We ran r2SCAN+rVV10 on Sc2SeBr2 (R-3m, no. 166) and found that its interband ε2 (3 eV) is 0.51 and its interband ε2 (5 eV) is 4.2.
When Ni3CuSi6 (R-3m) is calculated with DFT-r2SCAN, the interband ε2 (3 eV) is 16 and the interband ε2 (5 eV) is 10.
When CuIn2 (C2/c, no. 15) is calculated with DFT-r2SCAN, the interband ε2 (3 eV) is 8.4 and the interband ε2 (5 eV) is 2.9.
When La3Ni2Ru (P4/mmm, no. 123) is calculated with DFT-r2SCAN, the interband ε2 (3 eV) is 15 and the interband ε2 (5 eV) is 7.0.
When Ti2NbAu (P4/mmm, no. 123) is calculated with DFT-r2SCAN, the interband ε2 (3 eV) is 16 and the interband ε2 (5 eV) is 8.2.
When BaCa2Ag6 (P6/mmm, no. 191) is calculated with DFT-r2SCAN, the interband ε2 (3 eV) is 4.4 and the interband ε2 (5 eV) is 3.6.
We ran DFT-r2SCAN on Ta2VRu5 (Pbam, no. 55) and found that its interband ε2 (3 eV) is 34 and its interband ε2 (5 eV) is 16.
When Hf2RhPd5 (Pbam, no. 55) is calculated with DFT-r2SCAN, the interband ε2 (0.5 eV) is 15, the interband ε2 (0.75 eV) is 5.8, the interband ε2 (1 eV) is 4.2, the interband ε2 (1.25 eV) is 8.0, the interband ε2 (1.5 eV) is 11 and the interband ε2 (2 eV) is 28.
We ran DFT-r2SCAN on Fe2ZrGe (Fm-3m, no. 225) and found that its interband ε2 (0.5 eV) is 44, its interband ε2 (0.75 eV) is 31, its interband ε2 (1 eV) is 34, its interband ε2 (1.25 eV) is 26, its interband ε2 (1.5 eV) is 20 and its interband ε2 (2 eV) is 16.
We ran DFT-r2SCAN on La2AgAuSn2 (P3m1, no. 156) and found that its interband ε2 (0.5 eV) is 13, its interband ε2 (0.75 eV) is 11, its interband ε2 (1 eV) is 13, its interband ε2 (1.25 eV) is 22, its interband ε2 (1.5 eV) is 40 and its interband ε2 (2 eV) is 22.
We ran DFT-r2SCAN on HfZr4C4 (I4/m, no. 87) and found that its interband ε2 (0.5 eV) is 32, its interband ε2 (0.75 eV) is 22, its interband ε2 (1 eV) is 15, its interband ε2 (1.25 eV) is 18, its interband ε2 (1.5 eV) is 17 and its interband ε2 (2 eV) is 14.
We ran DFT-r2SCAN on LaRh3Sb (Imma, no. 74) and found that its interband ε2 (3 eV) is 14 and its interband ε2 (5 eV) is 7.9.
When Ti2NbCu (P4/mmm) is calculated with DFT-r2SCAN, the interband ε2 (0.5 eV) is 107, the interband ε2 (0.75 eV) is 62, the interband ε2 (1 eV) is 48, the interband ε2 (1.25 eV) is 29, the interband ε2 (1.5 eV) is 27 and the interband ε2 (2 eV) is 24.
When YNi3Zn9 (C2/m) is calculated with DFT-r2SCAN, the interband ε2 (3 eV) is 13 and the interband ε2 (5 eV) is 7.6.
When Mg5Ni (C2/m, no. 12) is calculated with DFT-r2SCAN, the interband ε2 (3 eV) is 7.4 and the interband ε2 (5 eV) is 1.7.
We ran DFT-r2SCAN on Sc4MgIr2Ga (R-3m, no. 166) and found that its interband ε2 (0.5 eV) is 52, its interband ε2 (0.75 eV) is 41, its interband ε2 (1 eV) is 28, its interband ε2 (1.25 eV) is 24, its interband ε2 (1.5 eV) is 20 and its interband ε2 (2 eV) is 11.
We ran DFT-r2SCAN on MoGaAl4 (P6322) and found that its interband ε2 (0.5 eV) is 13, its interband ε2 (0.75 eV) is 14, its interband ε2 (1 eV) is 24, its interband ε2 (1.25 eV) is 23, its interband ε2 (1.5 eV) is 23 and its interband ε2 (2 eV) is 35.
We ran DFT-r2SCAN on YRuGe2 (P2_1/m, no. 11) and found that its interband ε2 (3 eV) is 11 and its interband ε2 (5 eV) is 9.4.
When NiSn (P6/mmm) is calculated with DFT-r2SCAN, the interband ε2 (0.5 eV) is 75, the interband ε2 (0.75 eV) is 39, the interband ε2 (1 eV) is 24, the interband ε2 (1.25 eV) is 27, the interband ε2 (1.5 eV) is 24 and the interband ε2 (2 eV) is 13.
We ran DFT-r2SCAN on RhAgZn2 (P4/mmm) and found that its interband ε2 (0.5 eV) is 15, its interband ε2 (0.75 eV) is 12, its interband ε2 (1 eV) is 13, its interband ε2 (1.25 eV) is 17, its interband ε2 (1.5 eV) is 17 and its interband ε2 (2 eV) is 17.
When TaRh5Ga4 (P4/mmm) is calculated with DFT-r2SCAN, the interband ε2 (3 eV) is 15 and the interband ε2 (5 eV) is 7.1.
We ran DFT-r2SCAN on Sr2CaPt7B2 (R-3m) and found that its interband ε2 (3 eV) is 10 and its interband ε2 (5 eV) is 5.6.
When Sc2Co3Al9 (Cmcm, no. 63) is calculated with DFT-r2SCAN, the interband ε2 (0.5 eV) is 40, the interband ε2 (0.75 eV) is 20, the interband ε2 (1 eV) is 13, the interband ε2 (1.25 eV) is 19, the interband ε2 (1.5 eV) is 20 and the interband ε2 (2 eV) is 24.
We ran DFT-r2SCAN on Zr2TiGa (P4/mmm, no. 123) and found that its interband ε2 (0.5 eV) is 52, its interband ε2 (0.75 eV) is 52, its interband ε2 (1 eV) is 44, its interband ε2 (1.25 eV) is 29, its interband ε2 (1.5 eV) is 25 and its interband ε2 (2 eV) is 28.